First-principles data

[r2SCAN+U] orthorhombic Cu5MnFe4In10O25 (Amm2): shear modulus of elasticity = 46 GPa, Young's modulus E = 127 GPa
[r2SCAN+rVV10] Cd3SnP2S2 (Pmc21): net spin moment = 0.00 μB/atom
[r2SCAN+rVV10] Zr2CI2 (R-3m), (0001) surface: workfunction = 3.80 eV
[DFT (r2SCAN)] tetragonal SrMg5In (P4/nmm), spin-unpolarized: enthalpy of formation = -0.17 eV atom⁻¹
[DFT (r2SCAN)] rhombohedral YAg3PdO4 (R3): net spin moment = 0.00 μB/atom
[PBEsol+DMFT at 600 K with a fixed double counting] cubic HfZrCr4 (F-43m), double counting: fixed, bands: pbesol, kelvin: 600: share of the density of states projected onto magnetic ions at the poorer gap edge in dynamical mean-field theory (0 if there is no gap or a wide band sets it) = 0.00 %
[r2SCAN+U] monoclinic Li8Mn3Si4O15 (C2): volume = 10.3 Å³/atom
[DFT (r2SCAN)] K3CuSb2 (P21/c): volumetric mass density = 3.27 g/cm³, energy relative to the most stable decomposition products = 50 meV atom⁻¹, cohesive energy = 2.35 eV atom⁻¹